First-principles data

Compound; Case; Theory; Remark; Result
the reaction HCOO* → HCO* + O* on Ir(111); -; RPBE//rev-vdW-DF2; not checked against measurements; reaction energy (each species adsorbed separately) 0.61 eV
the reaction CCHCCCH(C)O* → CCHCC* + CCHO* on Ru(10-15); -; optB88-vdW//rev-vdW-DF2; not checked against measurements; reaction energy (each species adsorbed separately) -1.16 eV
reaction Mo(N(CH3)2)4* → Mo(CH3NCH2)(N(CH3)2)3* + H* on Mo(321); -; RPBE//rev-vdW-DF2; this method puts whole depositions too far uphill; reaction energy (each species adsorbed separately) -1.17 eV
the reaction Mo(HN(CH3)2)(N(CH3)2)N* → Mo(N(CH3)2)N* + HN(CH3)2* on Mo/N-terminated β-Mo2N(001); -; optB88-vdW//rev-vdW-DF2; this method puts whole depositions too far uphill; reaction energy (each species adsorbed separately) -0.12 eV
bare α-Al2O3(1-102); etch step HF(g) → F (on 1 Al) + H (on 1 O) (HF splitting its H-F bond, starting over Al and O), 1.22 nm² cell; rev-vdW-DF2//r2SCAN+rVV10; not checked against measurements; reaction energy (from the separated reactants to the product) -2.10 eV
reaction CoCl* → Co* + Cl* on Si-terminated CoSi2(111) precovered with 16.1 Si per nm²; slab cell with a surface area of 1.12 nm²; rev-vdW-DF2; this method puts whole depositions too far uphill; reaction energy (each species adsorbed separately) 0.02 eV
a-HfO₂ (6.7 OH/nm²); "reaction EtOH → OEt* + H* (by O-H scission; EtOH = ethanol), in-plane cell area 1.19 nm²"; rev-vdW-DF2//r2SCAN+rVV10; "not checked against measurements; one patch of a glass that a learned potential made"; reaction energy (from the separated reactants to the adsorbed products) -0.85 eV
amorphous SiO2 with 4.1 OH per nm²; "reaction O-H* + HfCp(NMe2)3 → O-Hf(C5H5)(NMe2)2* + HNMe2 (HfCp(NMe2)3 = (cyclopentadienyl)tris(dimethylamido)hafnium) at a full inhibitor layer of butanoic acid (bound by nPrCOOH + OH* → C4H7O2* + H2O; 3.4 per nm²), less one molecule per cell,, 1.45 nm² cell"; rev-vdW-DF2//r2SCAN+rVV10; "not checked against measurements; one patch of a glass that a learned potential made; the separated products may be too high; the slab has a lower form"; reaction energy (from the separated reactants to the separated products) -1.54 eV